Computed values

DFT-HSE06 run on perovskite-type RbNbO3 (Amm2) finished: clamped-ion dielectric permittivity ε(∞) = 4.16, lowest zone-center optical phonon frequency = 134 cm-1, highest phonon frequency at Γ with the non-analytical term correction = 832 cm-1
DFT-r2SCAN run on RbB2F7 (P2/c, No. 13) finished: clamped-ion dielectric permittivity ε(∞) = 1.72
DFT-r2SCAN run on Cs3CaF5 (Immm, No. 71) finished: clamped-ion dielectric permittivity ε(∞) = 2.23, minimum optical vibrational frequency = 30 cm-1, maximum vibrational wavenumber = 457 cm-1
DFT-r2SCAN run on cubic caesium tin bromide finished: clamped-ion dielectric permittivity ε(∞) = 6.82